Simulation summary

At the RPBE level, the (11-2) surface of Mn3Ga4 (C2/m) shows an adsorption energy of H by RPBE of -0.22 eV, an adsorption energy of OH by RPBE of -0.30 eV and an adsorption energy of H less that of OH by RPBE of 0.08 eV.
According to HSE06+D3, GeS16Te7 (R-3m) has a volume of 22.9 Å³ per atom.
At the r²SCAN level, the (10-17) surface of Ti2Cr2C3 (R-3m) (no spin) shows a surface energy of 1.61 J/m².
At the r²SCAN level, Au3BaIn3(121) (Pmmn) shows a work function of 3.64 eV.